low-density amorphous structure of InGaZnO4 at 5.53 grams per cubic centimetre, Ga atom (bonded to 5 O at 1.85 to 2.05 Å), non-defective cell, melt-quench realization 1; r2SCAN meta-GGA (remark: such values missed their lab check; a learned potential made the glass); ⁷¹Ga quadrupole coupling C_Q (eQV_zz/h) -18.6 MHz; electric field gradient asymmetry parameter 0.65